First-principles data

Q: What does PBEsol give for the Ir-Pt-Pd-Al compound Ir3PtPd3Al (space group C2/c)?
A: The bulk modulus is 269 GPa.